Computed values

DFT (r2SCAN) run on trisilicon tetranitride (Si3N4) (#176), β-Si3N4 type, [10-10] tension, other stress components relaxed (remark: not checked against measurements) finished: ε_eng at peak tensile stress = 21.6 %
DFT (PBEsol) run on aluminum(III) oxide (Al2O3) (#167), corundum structure, uniaxial tension along [2-1-10], all other stress components relaxed (remark: not checked against measurements; in r2SCAN an instability sets in before the peak) finished: ε_eng at peak tensile stress = 15 %
DFT (PBEsol) run on gallium monophosphide (GaP) (#216), tensile loading in the [100] direction, uniaxial stress state (remark: not checked against measurements) finished: ε_eng at peak tensile stress = 30 %
RPBE run on wolfram (W) (#229), tensile loading in the [100] direction, uniaxial stress state (remark: not checked against measurements) finished: ε_eng at peak tensile stress = 15 %
DFT (r2SCAN) run on tantalum(III) nitride (TaN) (#187), WC prototype, [0001] tensile loading, all other stresses zero (remark: not checked against measurements; in r2SCAN an instability sets in before the peak) finished: ε_eng at peak tensile stress = 32.5 %
DFT (PBEsol) run on InAs (F-43m), in tension along [110], other stresses relaxed (remark: not checked against measurements) finished: ε_eng at peak tensile stress = 18.9 %
DFT (PBEsol) run on elemental tantalum (Ta) (#229), tensile loading in the [111] direction, uniaxial stress state (remark: not checked against measurements; in r2SCAN an instability sets in before the peak) finished: ε_eng at peak tensile stress = 35 %
RPBE run on elemental silicon (Si) (#227), tensile loading in the [211] direction, uniaxial stress state (remark: not checked against measurements) finished: ε_eng at peak tensile stress = 20 %